Simulation summary

| formula | symmetry | system | theory | remark | result |
|---|---|---|---|---|---|
| ruthenium germanide (RuGe2) | Cmce | (001) biaxial strain, ε = -2% | r2SCAN | - | average DOS within approximately ±0.4 eV of the Fermi level 0.551 states/eV per atom; strain energy per atom 5.326 meV/atom; direction-averaged in-plane stress σ_ip (positive for tension) -2.147 GPa |
| vanadium molybdenum boride (VMoB4) | P-6m2 | - | PBEsol | - | average DOS within approximately ±0.4 eV of the Fermi level 0.311 states/eV per atom |
| AuCu5Sn6 | P-3m1 | +1.5% uniaxial strain along [0001] | PBEsol | - | average DOS within approximately ±0.4 eV of the Fermi level 0.324 states/eV per atom; strain energy per atom 1.617 meV/atom; stress along the uniaxial loading direction (positive for tension) 1.978 GPa |
| titanium iridium germanide (Ti4Ir7Ge6) | Im-3m | - | PBE | - | average DOS within approximately ±0.4 eV of the Fermi level 0.561 states/eV per atom |
| niobium vanadium tungsten silicide (NbV2WSi8) | Pmmm | at a pressure of 8 GPa | LDA | - | average DOS within approximately ±0.4 eV of the Fermi level 0.329 states/eV per atom |
| Co3Pt2Si10 | I4/mmm | -1.5% biaxial strain in the (100) plane, other dimensions held | TPSS | - | average DOS within approximately ±0.4 eV of the Fermi level 0.220 states/eV per atom |
| cobalt palladium silicide (Co2Pd3Si10) | I4/mmm | (001) biaxial strain, ε = -1.6% | AM05 | - | average DOS within approximately ±0.4 eV of the Fermi level 0.280 states/eV per atom |
| Mn4Hg3Pd intermetallic | Im-3m | - | r2SCAN | doubtful: the average over energy may be far from the value at the Fermi level itself, and can even change the other way | average DOS within approximately ±0.4 eV of the Fermi level 0.507 states/eV per atom |
| hafnium tungsten niobium oxide (HfW2NbO8) | P2/m | - | r2SCAN | - | average DOS within approximately ±0.4 eV of the Fermi level 0.418 states/eV per atom |
| TiCo6Si6 | P6/mmm | - | PBEsol | - | average DOS within approximately ±0.4 eV of the Fermi level 0.648 states/eV per atom; spin polarisation in the vicinity of the Fermi level -1.52 %; largest local spin magnetic moment μ_spin 0.238 μ_B |
| Ba2Mn2Sb2O | P63/mmc | - | PBE | not the ground state | average DOS within approximately ±0.4 eV of the Fermi level 0.419 states/eV per atom; spin polarisation in the vicinity of the Fermi level -24.18 %; largest local spin magnetic moment μ_spin 4.061 μ_B |
| FeCoNi2 intermetallic | Pmmm | - | rev-vdW-DF2 | not the ground state | average DOS within approximately ±0.4 eV of the Fermi level 1.681 states/eV per atom; largest local spin magnetic moment μ_spin 2.287 μ_B |
| Au4Ag5Sn3 intermetallic | P3m1 | - | r2SCAN | - | average DOS within approximately ±0.4 eV of the Fermi level 0.234 states/eV per atom |
| chromium tungsten nitride (CrWN2) | P-62m | - | PBEsol | doubtful | average DOS within approximately ±0.4 eV of the Fermi level 0.552 states/eV per atom |
| Hf6ZrTaN8 | Fmm2 | +1% biaxial strain in the (100) plane | PBEsol | - | average DOS within approximately ±0.4 eV of the Fermi level 0.275 states/eV per atom; strain energy per atom 4.273 meV/atom; direction-averaged in-plane stress σ_ip (positive for tension) 6.121 GPa |
| InB6As7 | Fmm2 | - | PBE+D3(BJ) | - | average DOS within approximately ±0.4 eV of the Fermi level 0.091 states/eV per atom |